Simulation summary

Calculations on Y3Cu2 in Cmmm with PBEsol yield a K_0 of 59 GPa.
With r²SCAN, we obtain for Sr4Zr3PbO12 in P-1 an average nearest-neighbor distance around Pb (CN = 6) of 2.160 Å.
Calculations on Mg2PbSiSb4 in I-4 (ε_biax = -0.8% in the (001) plane) with r²SCAN yield an atomic volume of 33.0 Å³ per atom.
With HSE06, we obtain for Pt2AuZn3 in P4/mmm (under an applied pressure of 1.5 GPa) an atomic volume of 14.7 Å³ per atom.
Calculations on Be2Zn2Se3S in Cm with DD-r2SCANH yield a computed direct band gap of 4.134 eV.
With PBEsol, we obtain for KAgSnF6 in P312 an atomic volume of 18.3 Å³ per atom.
With HSE06, we obtain for MgCaTe2 in P4/mmm a computed band-gap energy of 0.74 eV.
Calculations on Ga4Br3Cl in Cm with r2SCAN+D3(BJ) (remark: doubtful: it relaxed to a cell whose proportions differ from the given one's by over 8%) yield a hole conductivity effective mass (directional harmonic mean) of 0.200 m_0, a shear modulus (VRH average) of 12.41 GPa, a Young's modulus (Voigt–Reuss–Hill average) of 30.16 GPa, a max. Γ phonon freq. (computed cell) of 330.0 cm⁻¹ and a Poisson's ratio (Voigt–Reuss–Hill average) of 0.215.